Computed values

ωB97X-D3(BJ) predicts that gaseous GeF2Cl⁻ (singlet, anion of: chlorodifluorogermyl radical) has a Ge Hirshfeld charge of 0.10 e, a Hirshfeld charge q(F) per atom of -0.35 e and a Cl Hirshfeld charge of -0.40 e.
ωB97X-D3(BJ) gives gaseous GeMe2Cl (name: chlorodimethylgermanium) a Ge Hirshfeld charge of 0.32 e, a stockholder (Hirshfeld) charge on each methyl ligand of -0.06 e, a Cl Hirshfeld charge of -0.20 e, a net Hirshfeld spin population at the Ge site of 0.69, a Hirshfeld spin on each CH₃ ligand of 0.11 and a net Hirshfeld spin population at the Cl site of 0.09.